optB88-vdW//rev-vdW-DF2 run on Mo(OH)Cl4(ads) → MoOCl4(ads) + H(ads) on the Mo(110) surface (remark: the same calculation in rev-vdW-DF2 missed its lab check; further bonds break past the saddle) finished: activation barrier from the adsorbed reactant = 0.87 eV
rev-vdW-DF2 run on IrF(ads) → Ir(ads) + F(ads) on I-covered Ir(111) (2.9 I atoms/nm²), 1.03 nm² cell (remark: this method missed its lab check on clean surfaces' barriers) finished: activation barrier from the adsorbed reactant = 1.29 eV, reverse activation barrier from the separately adsorbed products = 0.45 eV, energy of the transition state less that on the clean surface, both relative to the gas = -0.03 eV
rev-vdW-DF2 run on the reaction RhCl(CO)2* → RhCl(CO)* + CO* on Rh(111) (remark: this method missed its lab check) finished: activation barrier from the adsorbed reactant = 0.29 eV, energy of the transition state relative to the gas-phase reactant = -3.29 eV
rev-vdW-DF2 run on breakup of surface-bound Ru(PF3) into surface-bound Ru and PF3 fragments on (0001)-oriented ruthenium predosed with phosphorus to a surface density of 5.9 atoms/nm², 1.02 nm² cell (remark: this method missed its lab check on clean surfaces' barriers; the surface itself rearranges; the barrier may be too low, as DFT didn't follow the whole path) finished: activation barrier from the adsorbed reactant = 1.43 eV